First-principles data

compound & case & theory & remark & result \\
\hline
bare α-Al$_2$O$_3$ (0001) substrate & C atom (bonded to 2 H, N and C; one of 4 alike) of intact adsorbed SiH2(NEt2)2, adsorption density 0.73 nm⁻² & PBEsol ΔSCF on r2SCAN+rVV10 geometries & its lab check passed, but had no case like this; partly dissociated, with a bond stretched by over 18% & BE(C 1s) relative to E$_{vac}$ of the surface prior to adsorption (single-line experimental calibration) 290.57 eV \\
gaseous (dimethylamino)trimethylsilane (SiMe3(NMe2)) & C atom (bonded to 3 H and N; one of 2 alike), isolated, in vacuum & RPBE ΔSCF on r2SCAN+rVV10 geometries & - & C 1s photoelectron peak position on a vacuum-referenced binding-energy scale calibrated with one experimental line 291.08 eV; C 1s chemical shift referenced to the carbon atom bonded to 4 H in the free CH$_4$ molecule 0.24 eV \\
bare Ru(0001) & C atom (in CH3; bonded to 3 H, and to 3 Ru of the surface) of the adsorbed product of the step GaMe3 → GaMe2* + Me*, coverage 0.99 per nm² & r2SCAN ΔSCF on r2SCAN+rVV10 geometries & its lab check passed, but had no case like this; the product may have lower forms & carbon 1s electron binding energy below the Fermi level after calibration against a single experimental peak 284.12 eV \\
a-SiO$_2$ (4.1 OH/nm²) & C atom (in C7H18NSi, which has no bond to the surface; bonded to 2 H, N and C; one of 2 alike) of reacted trimethyl(pyrrolidino)silane (turned into C7H18NSi (with H from the slab, with no bond to the surface)), adsorption density 0.69 nm⁻² & HSE06 ΔSCF on r2SCAN+rVV10 geometries & its lab check passed, but had no case like this; one small patch, and a learned potential made the glass; the surface is metastable, as it has a lower form; other products may be lower & BE(C 1s) relative to E$_{vac}$ of the surface prior to adsorption (single-line experimental calibration) 291.78 eV \\
hydroxyl-covered monoclinic HfO$_2$($\bar{1}$11) with OH densities of 2.3 nm⁻² (terminal) and 2.3 nm⁻² (bridging) & C atom (bonded to 2 H and 2 C) of intact adsorbed EtCOOH, adsorption density 0.76 nm⁻² & r2SCAN ΔSCF on r2SCAN+rVV10 geometries & its lab check passed, but had no case like this; at best metastable, as a reacted form is lower & BE(C 1s) relative to E$_{vac}$ of the surface prior to adsorption (single-line experimental calibration) 290.79 eV \\
Ir(111)-(2×2) with 0.25 ML of O in fcc sites & C atom (bonded to 3 F and C) of intact adsorbed CF3COOH, adsorption density 0.98 nm⁻² & r2SCAN ΔSCF on r2SCAN+rVV10 geometries & its lab check passed, but had no case like this; at best metastable, as a reacted form is lower; a bond of the surface opens & carbon 1s electron binding energy below the Fermi level after calibration against a single experimental peak 291.06 eV \\
TiN(111) with a complete O monolayer at the would-be N positions and 1/3 ML of H bound to O & C atom (in C4H8O; bonded to 2 H and 2 C; one of 2 alike) of reacted butanal (turned into C4H9O2 (with OH from the slab, on Ti)), adsorption density 1.08 nm⁻² & PBEsol ΔSCF on r2SCAN+rVV10 geometries & its lab check passed, but had no case like this; an idealized termination; other products may be lower; the hole is probably overscreened in this small cell & carbon 1s electron binding energy below the Fermi level after calibration against a single experimental peak 285.05 eV \\
clean W(110) & C atom (bonded to H and 2 C, and to W of the surface; C-C 1.44 to 1.46 Å, C-surface W 2.51 Å) of intact adsorbed pyridine, adsorption density 0.88 nm⁻² & PBEsol ΔSCF on r2SCAN+rVV10 geometries & its lab check passed, but had no case like this & carbon 1s electron binding energy below the Fermi level after calibration against a single experimental peak 284.66 eV \\
clean Mo(110) & C atom (in C2H6Al; bonded to 3 H and Al) of the adsorbed product of the step AlMe3 → AlMe2* + Me*, adsorption density 0.89 nm⁻² & r2SCAN ΔSCF on r2SCAN+rVV10 geometries & its lab check passed, but had no case like this; the product may have lower forms & carbon 1s electron binding energy below the Fermi level after calibration against a single experimental peak 283.31 eV \\
amorphous InGaZnO4 with 6.9 OH per nm² & C atom (bonded to H and 2 C; one of 5 alike) of intact adsorbed aniline, coverage 0.86 per nm² & HSE06 ΔSCF on r2SCAN+rVV10 geometries & its lab check passed, but had no case like this; one small patch, and a learned potential made the glass; the surface is metastable, as it has a lower form & BE(C 1s) relative to E$_{vac}$ of the surface prior to adsorption (single-line experimental calibration) 289.95 eV \\
bare RuAl(110) & C atom (bonded to 3 H and N; one of 2 alike) of intact adsorbed SiMe3(NMe2), coverage 1.00 per nm² & r2SCAN ΔSCF on r2SCAN+rVV10 geometries & its lab check passed, but had no case like this & carbon 1s electron binding energy below the Fermi level after calibration against a single experimental peak 285.70 eV \\
beta-Si$_3$N$_4$ (0001) (clean surface) & C atom (bonded to O, and to N and Si of the surface) of intact adsorbed CO, adsorption density 0.67 nm⁻² & PBEsol ΔSCF on r2SCAN+rVV10 geometries & its lab check passed, but had no case like this; the surface is metastable, as it has a lower form; less sure, as electrons probably drifted into a level that the hole pulls down & BE(C 1s) relative to E$_{vac}$ of the surface prior to adsorption (single-line experimental calibration) 292.93 eV \\
Si(100)-(2×1), with one H on each dimer atom & C atom (in C6H10; bonded to 2 C, and to Si of the surface; one of 2 alike) of reacted 3-hexyne (inserted into a surface Si-Si bond), coverage 0.85 per nm² & PBEsol ΔSCF on r2SCAN+rVV10 geometries & other products may be lower & BE(C 1s) relative to E$_{vac}$ of the surface prior to adsorption (single-line experimental calibration) 288.56 eV \\
gaseous tetrahydrofuran (THF) & C atom (bonded to 2 H, O and C; one of 2 alike), isolated, in vacuum & HSE06 ΔSCF on r2SCAN+rVV10 geometries & - & C 1s photoelectron peak position on a vacuum-referenced binding-energy scale calibrated with one experimental line 291.96 eV; C 1s chemical shift referenced to the carbon atom bonded to 4 H in the free CH$_4$ molecule 1.12 eV \\
SiO2 on 3C-SiC(001) & mean line of the regular C atoms inside the 3C-SiC in a stack & PBEsol ΔSCF on HSE06 geometries & one small model of the interface & core-level C 1s binding energy (from the valence band maximum of 3C-SiC, calibrated to one measured line) 282.20 eV \\
clean Cu(111) & C atom (bonded to 3 H and Si; one of 3 alike) of intact adsorbed SiMe3(OMe), adsorption density 1.14 nm⁻² & r2SCAN ΔSCF on r2SCAN+rVV10 geometries & its lab check passed, but had no case like this; the hole is probably overscreened in this small cell & carbon 1s electron binding energy below the Fermi level after calibration against a single experimental peak 284.04 eV \\